Q: What does DD-r2SCANH give for K2SrCd2O4 [C2/m]?
A: The theoretical widest band gap in the vicinity of the Fermi level is 3.971 eV and the theoretical energy gap between occupied and unoccupied states is 3.971 eV.

Task: estimate the HSE06 result for MgCd3SSe3 [Pm].
Answer: theoretical widest band gap in the vicinity of the Fermi level 2.176 eV and theoretical energy gap between occupied and unoccupied states 2.176 eV

Q: What does HSE06 give for a neutral Zn vacancy in MgZnS2 [P-4m2] (under +1.5% of biaxial strain in the (001) plane, 32-atom cell)?
A: The theoretical widest band gap in the vicinity of the Fermi level is 3.163 eV, the theoretical energy gap between occupied and unoccupied states is 0.000 eV, the net spin magnetization integrated over the cell is 2 Bohr magnetons and the maximum atom-resolved spin moment is 0.257 Bohr magnetons.

Task: estimate the HSE06 result for Mg substituting for Na (site 3 of 3) in Na5NpO6 [C2/m] (1 in 15) (remark: doubtful: the run may have ended in a false, metastable or unconverged electronic or spin state).
Answer: theoretical widest band gap in the vicinity of the Fermi level 2.183 eV, theoretical energy gap between occupied and unoccupied states 2.183 eV and maximum atom-resolved spin moment 0.666 Bohr magnetons

Q: What does r2SCAN give for a nickel-for-germanium substitution in kesterite-type Cu2ZnGeS4 (1 in 5)?
A: The theoretical widest band gap in the vicinity of the Fermi level is 0.532 eV and the theoretical energy gap between occupied and unoccupied states is 0.000 eV.
When undoped Cu2ZnGeS4 (kesterite, I-4) is measured, the band gap is 1.85 eV (direct).

Task: estimate the DSH result for In substituting for Al in MgAl2Se4 [P-42m] (1 in 8).
Answer: theoretical widest band gap in the vicinity of the Fermi level 3.492 eV and theoretical energy gap between occupied and unoccupied states 3.492 eV

Task: estimate the HISS result for a gadolinium-for-yttrium substitution (site 2 of 3) in B-type Y2O3 (1 in 18).
Answer: theoretical widest band gap in the vicinity of the Fermi level 6.427 eV, theoretical energy gap between occupied and unoccupied states 6.427 eV, net spin magnetization integrated over the cell 7 Bohr magnetons and maximum atom-resolved spin moment 6.916 Bohr magnetons
Experiment gives undoped Y2O3 (Ia-3) a band gap of 5.6 eV (approximate).

Task: estimate the HSE06 result for Ge substituting for Al in Y2ScAlN4 [I-4] (1 in 4).
Answer: theoretical widest band gap in the vicinity of the Fermi level 3.010 eV and theoretical energy gap between occupied and unoccupied states 0.000 eV